Li$_3$YI$_6$ [No. 5]; HSE06; computed band-gap energy: 4.03 eV
CrRu$_{15}$GaGe$_{15}$ [No. 146]; r2SCANh; computed band-gap energy: 0.45 eV
Na$_4$RuH$_6$ [No. 128]; HSE06; computed band-gap energy: 3.40 eV
Cs$_2$VSbSeS$_4$ [No. 62]; r2SCAN+rVV10; computed band-gap energy: 1.61 eV